Formula	Space group	Theory	Result
La2Rh	Pnma	DFT-r2SCAN	mean Bader basin volume V_Bader of La 26.1 Å3; mean Bader basin volume V_Bader of Rh 33.2 Å3
As3La2Y	P-3m1, No. 164	r2SCAN+rVV10	mean Bader basin volume V_Bader of La 22.6 Å3; mean Bader basin volume V_Bader of Y 16.2 Å3; mean Bader basin volume V_Bader of As 35.0 Å3
BCl6Y4	Pbam, No. 55	r2SCAN+rVV10	mean Bader basin volume V_Bader of Y 15.2 Å3; mean Bader basin volume V_Bader of B 24.9 Å3; mean Bader basin volume V_Bader of Cl 31.4 Å3
PdPt4Zn2	R-3m, No. 166	DFT-r2SCAN	mean Bader basin volume V_Bader of Pd 14.8 Å3; mean Bader basin volume V_Bader of Pt 16.8 Å3; mean Bader basin volume V_Bader of Zn 10.4 Å3
Al6SrY	Pmm2, No. 25	DFT-r2SCAN	mean Bader basin volume V_Bader of Sr 19.1 Å3; mean Bader basin volume V_Bader of Y 18.1 Å3; mean Bader basin volume V_Bader of Al 22.3 Å3
La7AsS5	Cmcm	r2SCAN+rVV10	mean Bader basin volume V_Bader of La 24.5 Å3; mean Bader basin volume V_Bader of As 34.3 Å3; mean Bader basin volume V_Bader of S 27.7 Å3
Ag3Ba2Sb4Sc	P-4m2, No. 115	r2SCAN+rVV10	mean Bader basin volume V_Bader of Ba 28.4 Å3; mean Bader basin volume V_Bader of Sc 14.4 Å3; mean Bader basin volume V_Bader of Ag 23.3 Å3; mean Bader basin volume V_Bader of Sb 34.0 Å3
BaGa2Si2Sr	P63/mmc, No. 194	DFT-r2SCAN	mean Bader basin volume V_Bader of Ba 28.6 Å3; mean Bader basin volume V_Bader of Sr 20.1 Å3; mean Bader basin volume V_Bader of Ga 23.9 Å3; mean Bader basin volume V_Bader of Si 27.5 Å3
ScSn6Sr3	R-3c, No. 167	DFT-r2SCAN	mean Bader basin volume V_Bader of Sr 20.3 Å3; mean Bader basin volume V_Bader of Sc 14.2 Å3; mean Bader basin volume V_Bader of Sn 37.9 Å3
Ag5Mg4Pd	C2/m, No. 12	DFT-r2SCAN	mean Bader basin volume V_Bader of Mg 6.1 Å3; mean Bader basin volume V_Bader of Pd 26.5 Å3; mean Bader basin volume V_Bader of Ag 24.6 Å3
NiScZr	Cm, No. 8	DFT-r2SCAN	mean Bader basin volume V_Bader of Sc 13.5 Å3; mean Bader basin volume V_Bader of Zr 21.4 Å3; mean Bader basin volume V_Bader of Ni 22.2 Å3
Sm(NH2SO3)3·2H2O	P-1, No. 2	r2SCAN+rVV10	mean Bader basin volume V_Bader of Sm 14.6 Å3; mean Bader basin volume V_Bader of N 15.0 Å3; mean Bader basin volume V_Bader of H 2.6 Å3; mean Bader basin volume V_Bader of S 3.9 Å3; mean Bader basin volume V_Bader of O 16.2 Å3
Fe3GeSn	R-3m, No. 166	DFT-r2SCAN	mean Bader basin volume V_Bader of Fe 11.9 Å3; mean Bader basin volume V_Bader of Sn 22.5 Å3; mean Bader basin volume V_Bader of Ge 18.2 Å3
Zn15Ga	P-6m2	DFT-r2SCAN	mean Bader basin volume V_Bader of Zn 14.6 Å3; mean Bader basin volume V_Bader of Ga 16.5 Å3
CuSb2F12	P-1	r2SCAN+U+rVV10	mean Bader basin volume V_Bader of Cu 8.7 Å3; mean Bader basin volume V_Bader of Sb 8.3 Å3; mean Bader basin volume V_Bader of F 13.8 Å3
Co5Pt2Rh	I4mm, No. 107	DFT-r2SCAN	mean Bader basin volume V_Bader of Co 10.3 Å3; mean Bader basin volume V_Bader of Rh 14.7 Å3; mean Bader basin volume V_Bader of Pt 17.4 Å3
Ti2Nb3Al3	Pmmm	DFT-r2SCAN	mean Bader basin volume V_Bader of Ti 11.8 Å3; mean Bader basin volume V_Bader of Nb 19.6 Å3; mean Bader basin volume V_Bader of Al 17.2 Å3
Co3Ni	Pm-3m, No. 221	DFT-r2SCAN	mean Bader basin volume V_Bader of Co 10.6 Å3; mean Bader basin volume V_Bader of Ni 11.0 Å3
GeMn3Pd4	I4/mmm, No. 139	DFT-r2SCAN	mean Bader basin volume V_Bader of Mn 11.3 Å3; mean Bader basin volume V_Bader of Pd 17.4 Å3; mean Bader basin volume V_Bader of Ge 14.8 Å3
FeIrO5	P-1, No. 2	r2SCAN+U	mean Bader basin volume V_Bader of Fe 7.7 Å3; mean Bader basin volume V_Bader of Ir 10.4 Å3; mean Bader basin volume V_Bader of O 12.2 Å3
Cs2PS5	P-1, No. 2	r2SCAN+rVV10	mean Bader basin volume V_Bader of Cs 38.2 Å3; mean Bader basin volume V_Bader of P 10.4 Å3; mean Bader basin volume V_Bader of S 31.5 Å3
Cs3Bi2I3Cl6	P-3m1	r2SCAN+rVV10	mean Bader basin volume V_Bader of Cs 42.6 Å3; mean Bader basin volume V_Bader of Bi 21.3 Å3; mean Bader basin volume V_Bader of I 48.7 Å3; mean Bader basin volume V_Bader of Cl 38.1 Å3
As2FeTa6	P-62m, No. 189	DFT-r2SCAN	mean Bader basin volume V_Bader of Ta 15.7 Å3; mean Bader basin volume V_Bader of Fe 14.4 Å3; mean Bader basin volume V_Bader of As 19.3 Å3
Al2CaO6Te	C2/c, No. 15	DFT-r2SCAN	mean Bader basin volume V_Bader of Ca 11.7 Å3; mean Bader basin volume V_Bader of Al 3.6 Å3; mean Bader basin volume V_Bader of Te 16.5 Å3; mean Bader basin volume V_Bader of O 16.1 Å3